Formula	Space group	System	expt.	Theory	Remark	Result
Sc₄Au₄SnGe₃	P4̄3m	-	-	DFT (r2SCAN)	-	me* 0.61 m_0
Ga₄C	R3̄m	-	-	DFT (PBEsol)	-	DOS near EF (about ±0.4 eV) 0.287 states/eV per atom
wurtzite CdSe	P63mc	(10-10) surface, 7.6 Å film	-	DFT (r2SCAN)	-	surface energy per unit area 0.3 J/m²
herzenbergite (tin monosulfide)	-	(010) surface, film thickness 4.0 Å	SnS (Pnma): ionisation energy = 4.71 eV (single crystal, 300 K, XPS)	optB86b-vdW	-	IP 5.2 eV
Hf5Zr	P-6m2	(11-20) surface, 9.5 Å film	-	DFT (PBEsol)	-	surface energy per unit area 2.0 J/m²
GaBSb₂ (112̄0) surface	R3m	film thickness 8.0 Å	-	DFT (PBEsol)	-	IP 4.7 eV
Cs₃Rb₃O₂Br₂	Fmmm	-	-	MACE-MPA-0 (machine-learned potential)	-	Hill shear modulus 10.72 GPa; Young's modulus (Voigt–Reuss–Hill average) 27.08 GPa; highest phonon frequency at q = 0 for the cell used in the calculation 263.5 1/cm; Hill-averaged Poisson ratio 0.264; polycrystalline P-wave velocity 2.966 km/s; polycrystalline shear wave velocity 1.681 km/s
WSSe	P-3m1	sheet, 4 layers	-	PBE+D3(BJ)	-	cleavage energy Ecl 0.6 J/m²
ZrTaC₂ (101̄0) surface	R3̄m	film thickness 4.6 Å	-	DFT (PBE)	doubtful: it includes the strain energy of another functional's geometry	surface energy per unit area 3.8 J/m²
MgMnGe	P4/nmm	(001) surface, 19.3 Å film	-	PBE+D2	-	electron work function 3.5 eV
TiV₄Si₃	I4/mcm	-	-	DFT (PBE)	-	average volume per atom 13 Å3/atom
face-centered cubic iridium (001) surface	-	film thickness 9.6 Å	-	vdW-DF-C09	-	DOS near EF (about ±0.2 eV) 1.017 states/eV per atom
SrCdAlSi₂ (112̄0) surface	P3m1	film thickness 6.5 Å	-	DFT (PBE)	-	calculated energy band gap 0.0 eV
Pd2InSb	Pmn21	(100) surface, 5.9 Å film	-	DFT (PBEsol)	-	electron work function 4.6 eV
SnGeO₄ (100) surface	I4̄m2	film thickness 5.8 Å	-	DFT (PBEsol)	-	IP 6.4 eV
wurtzite indium phosphide (101̄0) surface	P6₃mc	film thickness 10.9 Å	InP (F-43m): electron affinity = 4.37 eV (approximate value)	HSE03	-	EA 3.9 eV
MgTa2O6	P42/mnm	(001) surface, 9.2 Å film	-	DFT (PBEsol)	-	IP 7.6 eV
MgCdZn₃Se₅	R3m	-	-	PBE+D3	-	calculated minimum direct energy gap 1.115 eV
wurtzite GaSb	P63mc	(10-10) surface, 11.2 Å film	GaSb (F-43m): electron affinity = 4.06 eV (approximate value)	DFT (PBEsol)	-	EA 4.1 eV
Ga5PAs4	R3m	(11-20) surface, 6.0 Å film	-	DFT (LDA)	doubtful: it includes the strain energy of another functional's geometry	surface energy per unit area 0.9 J/m²
Li₄CaMgSi₂	R3m	neutral vacant Mg site, 32-atom supercell, elemental reference states	-	DFT (r2SCAN)	doubtful: it includes the strain energy of another functional's geometry	ΔEf 0.2 eV
WSTe	P3̄m1	-	-	PBE+D3(BJ)	-	unit-cell edge length a 3.321 Å; c-axis length 12.98 Å; D_calc 9.201 g/cm3; average distance from each atom to its closest neighbor 2.523 Å; average spacing between neighboring layers 6.489 Å
Zn₂AlCr₃S₈	R3̄m	-	-	PET-OMat-S (machine-learned potential)	-	polycrystalline shear wave velocity 3.216 km/s; Debye temperature ΘD from the average sound velocity 407.6 K
Be₃Ti	C2/m	-	-	DFT (PBEsol)	-	unit-cell edge length a 7.697 Å; length of lattice vector b 4.444 Å; c-axis length 7.487 Å
Zr₃Ga₂ (100) surface	P4/mbm	film thickness 10.9 Å	-	DFT (r2SCAN)	-	DOS near EF (about ±0.2 eV) 1.172 states/eV per atom
FePt₄Ni₃	P4̄m2	neutral Fe antisite on the Ni site (next to 4 Ni and 8 Pt), cell size N_atoms = 32	-	DFT (LDA)	-	avg. 1NN radial relaxation around the defect (+ outward, − inward) -0.004 Å; maximum displacement of a host atom from its unrelaxed position 0.009 Å
L12 TiZn₃ (111) surface	-	film thickness 8.9 Å	-	revPBE	-	electron work function 3.6 eV
Ge₇C	P4̄3m	-	-	GFN1-xTB (tight binding)	-	B0 84 GPa
calcite-type chromium borate	-	-	-	DFT (PBEsol)	-	maximum spin magnetic moment on a single atom 2.832 μB
PtAgCu₂ (110) surface	Pmm2	film thickness 6.6 Å	-	DFT (r2SCAN)	-	calculated energy band gap 0.0 eV
LiCl (lithium chloride)	-	slab model of the (101̄0) surface, ≈14 Å thick, Cl → I substitution at the outermost Cl sites	-	HSE06@PBE	-	calculated minimum direct energy gap 4.335 eV
MnP-type nickel monosilicide (100) surface	Pnma	film thickness 5.2 Å	-	DFT (LDA)	-	DOS near EF (about ±0.2 eV) 0.728 states/eV per atom